Relaxed structures from a DFT study of interstitial Pt at the 90° Shockley partial in Si (Fd-3m)

They can include metastable forms and reference structures, such as a clean host or a free molecule. Learned potentials proposed many of the starting structures, and made any amorphous part.

The defect in the dipole's cell (PtSi576, charge +1), relaxed in r2SCAN:
577
Lattice="18.8433 -18.9121 -0.0004 21.0148 18.9121 -0.0003 0 0 15.3992" pbc="T T T"
Si 16.463 -12.985 0.029
Si 23.087 -13 0.041
Si 18.677 -12.21 0.029
Si 25.262 -12.167 0.037
Si 11.956 -9.804 0.015
Si 7.475 -6.656 0.04
Si 9.704 -5.786 0.038
Si 31.742 -2.782 0.033
Si 30.865 3.529 -0.001
Si 30.788 5.898 0.007
Si 33.007 6.729 0.022
Si 28.499 9.859 0.019
Si 15.151 12.186 0.024
Si 21.753 12.204 0.026
Si 17.333 13.002 0.022
Si 23.969 12.989 0.036
Si 21.012 -16.158 0.086
Si 16.574 -15.346 0.06
Si 9.693 -3.372 0.061
Si 5.065 -2.755 0.096
Si 25.714 -0.579 0.137
Si 31.5 -0.419 0.071
Si 35.377 2.777 0.062
Si 8.653 2.89 0.126
Si 4.348 3.559 0.093
Si 17.229 15.356 0.059
Si 23.867 15.35 0.075
Si 19.412 16.16 0.074
Si 4.74 -0.4 0.247
Si 37.95 -0.391 0.15
Si 2.484 0.396 0.17
Si 35.696 0.415 0.186
Si 9.093 0.612 0.529
Si 27.924 -0.718 1.154
Si 11.361 0.625 1.427
Si 28.478 -2.934 1.735
Si 15.745 -0.395 1.7
Si 13.145 -3.471 1.825
Si 15.444 -2.74 1.827
Si 22.31 -0.405 1.837
Si 18.008 0.392 1.772
Si 18.296 2.742 1.826
Si 24.998 2.714 1.845
Si 11.782 2.906 1.785
Si 27.341 3.404 1.804
Si 20.535 3.541 1.843
Si 13.996 3.596 1.806
Si 14.057 5.936 1.844
Si 21.926 -9.878 1.923
Si 15.304 -9.818 1.921
Si 28.519 -9.803 1.869
Si 17.531 -9.05 1.916
Si 24.119 -9.091 1.918
Si 10.819 -9.018 1.945
Si 24.11 -6.762 1.889
Si 30.715 -6.769 1.855
Si 17.55 -6.689 1.881
Si 26.317 -6.051 1.876
Si 13.083 -5.85 1.876
Si 19.778 -5.912 1.88
Si 32.879 -5.92 1.932
Si 26.331 -3.751 1.858
Si 19.871 -3.553 1.852
Si 22.098 -2.761 1.857
Si 24.523 0.39 1.869
Si 27.369 5.811 1.862
Si 20.643 5.902 1.873
Si 29.615 6.635 1.933
Si 16.263 6.705 1.867
Si 22.878 6.686 1.884
Si 9.691 6.793 1.862
Si 29.614 9.038 1.943
Si 16.279 9.052 1.899
Si 22.906 9.052 1.914
Si 11.897 9.822 1.862
Si 25.137 9.835 1.921
Si 18.477 9.852 1.909
Si 18.434 12.209 1.942
Si 17.697 -16.147 1.998
Si 19.896 -15.362 2.003
Si 13.124 -12.962 1.959
Si 19.781 -13.009 1.963
Si 15.346 -12.183 1.952
Si 21.979 -12.226 1.962
Si 10.826 -6.616 1.952
Si 6.318 -5.891 1.97
Si 32.786 -3.566 1.982
Si 6.243 -3.519 2.008
Si 34.956 -2.769 1.989
Si 8.464 -2.653 2.022
Si 32.353 0.462 2.044
Si 5.445 2.76 2.03
Si 32.024 2.784 1.955
Si 34.243 3.592 1.981
Si 7.575 3.652 2.038
Si 7.512 5.983 1.969
Si 25.109 12.208 1.955
Si 20.636 12.996 1.954
Si 20.526 15.355 1.992
Si 22.728 16.143 2.005
Si 1.411 -0.407 2.087
Si 34.583 -0.428 2.107
Si 39.019 0.405 2.071
Si 5.809 0.413 2.196
Pt 30.05 -0.072 2.276
Si 8.089 -0.317 2.388
Si 12.378 -0.306 3.422
Si 27.924 0.31 3.536
Si 14.671 0.406 3.602
Si 29.556 -3.701 3.706
Si 12.023 -2.647 3.742
Si 19.042 -0.404 3.727
Si 25.643 -0.422 3.723
Si 15.005 2.749 3.724
Si 10.782 3.754 3.735
Si 18.632 -9.849 3.847
Si 25.218 -9.849 3.848
Si 20.845 -9.066 3.843
Si 27.42 -9.084 3.808
Si 14.169 -9.044 3.842
Si 27.404 -6.773 3.803
Si 14.191 -6.665 3.807
Si 20.862 -6.707 3.812
Si 29.598 -6.018 3.752
Si 16.443 -5.904 3.802
Si 23.073 -5.917 3.809
Si 23.163 -3.56 3.783
Si 16.536 -3.541 3.764
Si 18.792 -2.758 3.774
Si 25.378 -2.785 3.758
Si 21.279 0.404 3.762
Si 28.395 2.642 3.772
Si 21.618 2.751 3.769
Si 17.229 3.536 3.753
Si 23.891 3.531 3.771
Si 17.331 5.894 3.786
Si 23.987 5.896 3.805
Si 10.785 6.058 3.776
Si 26.247 6.648 3.794
Si 13.002 6.743 3.772
Si 19.547 6.692 3.8
Si 26.266 9.036 3.836
Si 12.997 9.066 3.786
Si 19.574 9.053 3.83
Si 21.791 9.84 3.841
Si 15.19 9.855 3.817
Si 15.144 12.197 3.845
Si 21.01 -16.163 3.936
Si 16.566 -15.349 3.917
Si 16.461 -12.987 3.883
Si 23.082 -13.009 3.893
Si 18.675 -12.21 3.883
Si 25.257 -12.179 3.89
Si 11.93 -9.84 3.87
Si 7.475 -6.658 3.889
Si 9.704 -5.787 3.889
Si 9.694 -3.373 3.911
Si 31.695 -2.852 3.944
Si 5.066 -2.756 3.944
Si 35.366 2.772 3.917
Si 30.736 3.391 3.865
Si 4.346 3.553 3.944
Si 30.725 5.804 3.871
Si 32.956 6.677 3.88
Si 28.498 9.856 3.868
Si 21.753 12.203 3.873
Si 17.329 13.003 3.868
Si 23.97 12.988 3.883
Si 23.869 15.349 3.922
Si 17.221 15.358 3.909
Si 19.405 16.158 3.918
Si 37.917 -0.397 3.982
Si 2.484 0.392 4.018
Si 35.646 0.405 4.015
Si 8.656 2.89 3.976
Si 4.741 -0.401 4.095
Si 31.012 -0.64 4.361
Si 9.099 0.613 4.379
Si 11.368 0.626 5.279
Si 28.865 -0.675 5.428
Si 15.732 -0.395 5.562
Si 17.986 0.395 5.644
Si 11.785 2.907 5.636
Si 28.521 -9.818 5.726
Si 30.71 -6.77 5.685
Si 17.547 -6.695 5.732
Si 24.133 -6.729 5.737
Si 26.332 -5.97 5.717
Si 13.08 -5.853 5.727
Si 19.777 -5.911 5.732
Si 19.879 -3.551 5.702
Si 26.359 -3.642 5.696
Si 13.142 -3.473 5.678
Si 28.554 -2.959 5.66
Si 22.11 -2.752 5.705
Si 15.439 -2.742 5.682
Si 22.371 -0.399 5.67
Si 24.62 0.391 5.666
Si 18.293 2.743 5.679
Si 24.974 2.737 5.704
Si 20.533 3.544 5.697
Si 27.271 3.491 5.69
Si 14 3.596 5.658
Si 14.059 5.936 5.693
Si 20.641 5.904 5.724
Si 27.343 5.866 5.735
Si 16.265 6.706 5.712
Si 22.877 6.688 5.734
Si 9.693 6.782 5.716
Si 16.278 9.054 5.737
Si 11.895 9.82 5.703
Si 17.7 -16.148 5.846
Si 13.095 -13.009 5.807
Si 19.786 -13.004 5.813
Si 15.321 -12.207 5.801
Si 21.984 -12.216 5.812
Si 21.936 -9.864 5.773
Si 15.292 -9.837 5.771
Si 17.522 -9.059 5.766
Si 24.13 -9.067 5.768
Si 10.814 -9.021 5.796
Si 10.824 -6.618 5.803
Si 32.895 -5.975 5.783
Si 6.318 -5.891 5.818
Si 32.818 -3.643 5.831
Si 34.954 -2.754 5.832
Si 31.952 2.688 5.82
Si 34.182 3.533 5.828
Si 7.512 5.978 5.821
Si 29.601 6.634 5.788
Si 29.611 9.036 5.795
Si 22.905 9.052 5.763
Si 18.479 9.848 5.757
Si 25.137 9.832 5.767
Si 18.434 12.205 5.787
Si 25.109 12.205 5.801
Si 20.637 12.993 5.801
Si 20.526 15.352 5.835
Si 19.899 -15.36 5.852
Si 6.244 -3.52 5.856
Si 8.465 -2.654 5.871
Si 1.402 -0.411 5.927
Si 34.558 -0.406 5.95
Si 39.004 0.401 5.902
Si 5.446 2.757 5.878
Si 7.576 3.649 5.888
Si 22.728 16.141 5.851
Si 5.814 0.412 6.043
Si 32.257 0.339 6.063
Si 8.092 -0.318 6.235
Si 12.377 -0.306 7.279
Si 27.954 0.315 7.372
Si 14.671 0.407 7.465
Si 27.414 -6.747 7.639
Si 29.633 -6.066 7.621
Si 29.63 -3.766 7.581
Si 16.542 -3.539 7.614
Si 23.176 -3.546 7.633
Si 18.801 -2.755 7.624
Si 25.393 -2.762 7.619
Si 12.021 -2.646 7.593
Si 19.074 -0.402 7.574
Si 25.695 -0.413 7.563
Si 21.326 0.402 7.603
Si 28.389 2.655 7.601
Si 15.008 2.751 7.578
Si 21.616 2.754 7.625
Si 17.233 3.539 7.609
Si 23.879 3.54 7.634
Si 10.781 3.75 7.587
Si 17.332 5.898 7.638
Si 10.786 6.053 7.63
Si 13.001 6.744 7.619
Si 12.997 9.067 7.632
Si 16.459 -12.989 7.728
Si 23.087 -13.003 7.742
Si 18.675 -12.207 7.73
Si 25.261 -12.172 7.739
Si 11.929 -9.845 7.718
Si 18.635 -9.846 7.695
Si 25.223 -9.84 7.696
Si 20.849 -9.059 7.692
Si 27.42 -9.065 7.65
Si 14.168 -9.047 7.691
Si 7.473 -6.655 7.739
Si 14.192 -6.666 7.656
Si 20.872 -6.7 7.661
Si 16.445 -5.903 7.652
Si 23.084 -5.903 7.657
Si 9.703 -5.786 7.739
Si 30.728 3.386 7.724
Si 30.72 5.802 7.722
Si 23.98 5.903 7.662
Si 19.551 6.689 7.656
Si 26.231 6.679 7.663
Si 32.952 6.669 7.727
Si 19.575 9.05 7.681
Si 26.258 9.057 7.696
Si 15.198 9.831 7.669
Si 21.794 9.834 7.695
Si 28.495 9.861 7.718
Si 15.16 12.164 7.697
Si 21.754 12.198 7.723
Si 17.334 13 7.713
Si 23.971 12.982 7.733
Si 17.229 15.356 7.746
Si 21.017 -16.16 7.781
Si 16.562 -15.35 7.759
Si 9.692 -3.372 7.762
Si 31.756 -2.884 7.772
Si 5.066 -2.757 7.791
Si 37.931 -0.398 7.826
Si 35.363 2.76 7.757
Si 8.654 2.888 7.826
Si 4.351 3.557 7.792
Si 23.869 15.345 7.769
Si 19.411 16.155 7.762
Si 4.744 -0.402 7.938
Si 2.491 0.394 7.853
Si 35.665 0.398 7.852
Si 31.31 -0.595 8.098
Si 9.092 0.612 8.23
Si 29.075 -0.617 9.144
Si 11.358 0.625 9.13
Si 15.757 -0.394 9.416
Si 26.431 -3.597 9.535
Si 13.145 -3.471 9.526
Si 28.645 -2.9 9.484
Si 15.444 -2.739 9.531
Si 22.415 -0.393 9.525
Si 18.027 0.392 9.502
Si 24.672 0.398 9.52
Si 18.302 2.743 9.536
Si 11.783 2.904 9.487
Si 27.286 3.492 9.535
Si 13.995 3.6 9.507
Si 14.057 5.941 9.543
Si 15.328 -12.204 9.647
Si 21.948 -9.85 9.62
Si 15.297 -9.833 9.618
Si 28.52 -9.806 9.572
Si 17.527 -9.054 9.614
Si 10.816 -9.018 9.643
Si 24.144 -9.047 9.615
Si 30.732 -6.794 9.554
Si 17.555 -6.691 9.581
Si 24.16 -6.703 9.583
Si 32.916 -5.994 9.628
Si 13.081 -5.85 9.575
Si 19.786 -5.904 9.581
Si 26.366 -5.935 9.561
Si 19.89 -3.544 9.552
Si 22.124 -2.743 9.555
Si 24.988 2.744 9.556
Si 20.545 3.536 9.563
Si 20.645 5.898 9.583
Si 27.348 5.868 9.581
Si 29.603 6.643 9.636
Si 16.264 6.705 9.566
Si 22.882 6.677 9.601
Si 9.69 6.791 9.564
Si 16.281 9.05 9.596
Si 22.905 9.046 9.622
Si 29.612 9.043 9.642
Si 11.903 9.804 9.563
Si 18.48 9.849 9.606
Si 25.135 9.835 9.631
Si 18.438 12.204 9.634
Si 20.639 12.992 9.649
Si 17.711 -16.143 9.685
Si 19.907 -15.353 9.696
Si 13.102 -13.007 9.653
Si 19.794 -12.996 9.658
Si 21.992 -12.205 9.659
Si 10.825 -6.615 9.651
Si 6.315 -5.889 9.669
Si 32.862 -3.667 9.667
Si 6.24 -3.518 9.707
Si 34.988 -2.763 9.683
Si 8.461 -2.653 9.721
Si 39.043 0.409 9.73
Si 31.977 2.672 9.667
Si 5.444 2.759 9.728
Si 34.198 3.534 9.672
Si 7.574 3.65 9.738
Si 7.512 5.981 9.67
Si 25.106 12.208 9.659
Si 20.531 15.35 9.682
Si 22.732 16.14 9.698
Si 1.426 -0.408 9.765
Si 34.644 -0.409 9.813
Si 32.369 0.326 9.93
Si 5.803 0.412 9.894
Si 8.083 -0.318 10.086
Si 12.374 -0.306 11.122
Si 28.098 0.333 11.137
Si 14.666 0.409 11.303
Si 29.654 -3.745 11.428
Si 12.02 -2.645 11.441
Si 19.122 -0.403 11.439
Si 25.815 -0.408 11.399
Si 28.436 2.671 11.434
Si 15.003 2.753 11.425
Si 10.779 3.752 11.435
Si 18.644 -9.838 11.543
Si 25.227 -9.834 11.543
Si 20.858 -9.051 11.54
Si 27.423 -9.054 11.5
Si 14.174 -9.039 11.538
Si 14.197 -6.66 11.504
Si 20.884 -6.691 11.507
Si 27.421 -6.733 11.49
Si 29.639 -6.051 11.468
Si 16.449 -5.898 11.498
Si 23.099 -5.892 11.503
Si 16.547 -3.535 11.461
Si 23.203 -3.535 11.476
Si 18.808 -2.751 11.472
Si 25.428 -2.746 11.455
Si 21.405 0.388 11.487
Si 21.646 2.743 11.49
Si 17.227 3.541 11.457
Si 23.921 3.507 11.515
Si 17.329 5.899 11.491
Si 23.997 5.881 11.527
Si 10.785 6.056 11.476
Si 13.002 6.742 11.475
Si 19.547 6.694 11.504
Si 26.249 6.655 11.527
Si 13.001 9.063 11.493
Si 19.573 9.055 11.532
Si 15.199 9.838 11.526
Si 21.79 9.841 11.546
Si 21.013 -16.159 11.632
Si 16.587 -15.338 11.603
Si 16.474 -12.978 11.574
Si 23.087 -13.001 11.591
Si 18.687 -12.198 11.577
Si 25.261 -12.168 11.588
Si 11.937 -9.835 11.565
Si 7.472 -6.651 11.588
Si 9.703 -5.784 11.587
Si 9.692 -3.371 11.611
Si 31.808 -2.924 11.606
Si 5.063 -2.755 11.644
Si 35.397 2.774 11.596
Si 30.761 3.414 11.557
Si 4.348 3.559 11.642
Si 30.736 5.823 11.563
Si 32.967 6.682 11.573
Si 26.265 9.042 11.553
Si 28.496 9.865 11.567
Si 15.164 12.173 11.56
Si 21.751 12.204 11.575
Si 17.343 12.994 11.566
Si 23.967 12.989 11.587
Si 17.245 15.346 11.601
Si 23.865 15.35 11.623
Si 19.425 16.154 11.613
Si 38.006 -0.393 11.661
Si 2.478 0.394 11.713
Si 35.783 0.422 11.672
Si 8.653 2.889 11.676
Si 4.735 -0.4 11.794
Si 31.431 -0.635 11.886
Si 9.091 0.612 12.079
Si 29.249 -0.62 12.888
Si 11.359 0.625 12.977
Si 15.743 -0.393 13.25
Si 28.651 -2.861 13.322
Si 18.004 0.395 13.326
Si 11.781 2.906 13.336
Si 28.523 -9.807 13.418
Si 30.728 -6.774 13.41
Si 17.559 -6.684 13.427
Si 24.165 -6.697 13.433
Si 19.79 -5.902 13.426
Si 26.371 -5.912 13.412
Si 13.084 -5.847 13.423
Si 26.428 -3.566 13.395
Si 13.145 -3.469 13.373
Si 19.897 -3.54 13.395
Si 15.443 -2.738 13.376
Si 22.137 -2.748 13.4
Si 22.539 -0.409 13.414
Si 18.296 2.744 13.378
Si 25.061 2.707 13.443
Si 27.365 3.441 13.412
Si 20.537 3.542 13.399
Si 13.995 3.597 13.357
Si 27.38 5.836 13.447
Si 14.057 5.936 13.396
Si 20.642 5.903 13.427
Si 16.262 6.708 13.419
Si 22.878 6.686 13.44
Si 9.691 6.79 13.411
Si 11.902 9.818 13.415
Si 17.707 -16.141 13.542
Si 19.906 -15.353 13.549
Si 13.127 -12.978 13.498
Si 19.793 -12.996 13.51
Si 15.347 -12.187 13.494
Si 21.992 -12.205 13.509
Si 15.306 -9.819 13.466
Si 21.95 -9.849 13.47
Si 10.822 -9.01 13.491
Si 17.534 -9.047 13.461
Si 24.147 -9.043 13.463
Si 10.827 -6.61 13.499
Si 32.914 -5.976 13.493
Si 6.316 -5.89 13.52
Si 32.852 -3.645 13.548
Si 34.993 -2.763 13.528
Si 24.891 0.342 13.46
Si 32.033 2.729 13.481
Si 34.242 3.567 13.509
Si 7.512 5.982 13.518
Si 29.622 6.658 13.482
Si 16.278 9.055 13.452
Si 22.905 9.052 13.467
Si 29.617 9.053 13.487
Si 25.137 9.836 13.477
Si 18.478 9.85 13.46
Si 18.436 12.206 13.493
Si 25.107 12.209 13.507
Si 20.636 12.997 13.505
Si 20.527 15.355 13.541
Si 6.241 -3.518 13.558
Si 8.462 -2.653 13.571
Si 1.413 -0.406 13.636
Si 34.772 -0.396 13.605
Si 32.576 0.405 13.599
Si 39.023 0.408 13.614
Si 5.443 2.76 13.578
Si 7.573 3.651 13.587
Si 22.728 16.144 13.556
Si 5.804 0.413 13.744
Si 8.085 -0.317 13.936
Si 12.375 -0.306 14.971
Si 29.277 0.391 15.014
Si 14.668 0.406 15.15
Si 27.427 -9.054 15.342
Si 27.424 -6.733 15.334
Si 29.638 -6.011 15.322
Si 16.455 -5.892 15.347
Si 29.626 -3.692 15.276
Si 23.126 -3.603 15.333
Si 16.548 -3.532 15.307
Si 25.335 -2.877 15.348
Si 18.807 -2.752 15.314
Si 12.021 -2.647 15.291
Si 19.085 -0.401 15.25
Si 21.344 0.398 15.273
Si 15.004 2.75 15.274
Si 21.63 2.749 15.319
Si 28.643 2.683 15.288
Si 17.227 3.538 15.303
Si 23.9 3.526 15.33
Si 10.779 3.753 15.285
Si 17.33 5.897 15.339
Si 10.784 6.057 15.326
Si 13.001 6.744 15.324
Si 12.997 9.066 15.342
Si 18.631 -9.851 15.393
Si 25.228 -9.833 15.392
Si 20.842 -9.074 15.39
Si 14.189 -9.021 15.388
Si 20.855 -6.721 15.357
Si 14.204 -6.647 15.353
Si 23.063 -5.945 15.357
Si 23.992 5.893 15.358
Si 19.547 6.694 15.352
Si 26.248 6.655 15.361
Si 26.267 9.042 15.395
Si 19.574 9.054 15.382
Si 15.193 9.847 15.382
Si 21.79 9.841 15.393
